Simulation summary

According to r²SCAN, a (0 0 1) slab of alpha-TeVO₄ (18.1 Å thick film) has an ionization potential of 5.22 eV.
At the LDA level, a (11-20) slab of ordered In₀.₅Ga₀.₅F₃ (R-3) (7.8 Å thick film) shows an ionization potential of 10.01 eV.
According to LDA, a neutral F vacancy (VF) (site 5 of 6) in a sheet of CaSb₂F₁₂ (30 atoms per supercell) (remark: doubtful) has an ionization potential of 7.94 eV.
According to HSEsol, a (1 0 0) slab of orthorhombic silver indium sulfide (3.5 Å thick film) has an ionization potential of 6.45 eV.
According to SCAN, a sheet of 2H-MoSSe (P6₃mc) (2 ML) (remark: doubtful) has an ionization potential of 6.09 eV.
At the PBEsol level, a (1 1 0) slab of RbUAuTe₃ (Cmcm) (4.2 Å thick film) shows an ionization potential of 3.89 eV.
According to r²SCAN, the (100) surface of GeSi3 (Pmmn) (11.7 Å film, hydrogen-capped) has an ionization potential of 4.71 eV.
According to PBEsol, a (1 0 0) slab of BeZnGe₂As₄ (I-4) (8.3 Å thick film) has an ionization potential of 4.90 eV.
At the BLYP level, a (0 0 1) slab of CsO₄Br (I4₁/amd) (14.8 Å thick film) shows an ionization potential of 7.13 eV.
At the r²SCAN level, a (001) film of KHgSe (~7 Å thick, indexed on the ordered crystal's axes) shows an ionization potential of 3.38 eV.
According to r2SCAN+SOC, a (1 0 0) slab of ordered In₀.₅Ga₀.₅N (Pmc2₁) (8.3 Å thick film) has an ionization potential of 5.50 eV.
At the r2SCAN+rVV10 level, the (010) surface of CaLaCuTe3 (P21/m) (8.6 Å film) shows an ionization potential of 4.72 eV.
According to PBEsol, a (0 0 1) slab of lacunar spinel V₄GaSe₈ (F-43m) (5.0 Å thick film) has an ionization potential of 5.03 eV.
At the HISS level, the (001) surface of Li2O (P42/mnm) (9.2 Å film) shows an ionization potential of 6.35 eV.
At the WC level, a (0 0 1) slab of BiInS₃ (Pnma) (19.5 Å thick film) shows an ionization potential of 5.90 eV.
According to r²SCAN, Te at the Se position (TeSe) (site 1 of 2) in a sheet of ZrSe₂I₂ (substitution level 1/12) (remark: doubtful) has an ionization potential of 6.04 eV.
According to r2SCAN+rVV10, a (0 0 1) slab of PbVO₃Cl (Pnma) (3.6 Å thick film) has an ionization potential of 7.51 eV.
At the HSE06+D3 level, a sheet of TiSn₂S₆ (P-31m) (2 ML) shows an ionization potential of 7.40 eV.
According to HSE06, the (11-20) surface of RbGeO6I (P312) (5.1 Å film) has an ionization potential of 6.97 eV.
At the HISS level, a (1 1 0) slab of Sr₂Mn₂SnO₈ (C2/m) (10.4 Å thick film) shows an ionization potential of 6.64 eV.
At the optB88-vdW level, a (0 1 0) slab of LiC₂HO₂ (P-1) (14.1 Å thick film) shows an ionization potential of 6.61 eV.
According to HISS+SOC, a (1 1 0) slab of Sr₂AuSb (Fm-3m) (11.0 Å thick film) has an ionization potential of 3.36 eV.
According to r²SCAN, the (100) surface of BaSrCdPBi (Cmc21) (4.6 Å film) has an ionization potential of 3.28 eV.
At the HSE06+D3 level, a sheet of CaSn₂O₃ (Pnma) (2 ML) shows an ionization potential of 5.28 eV.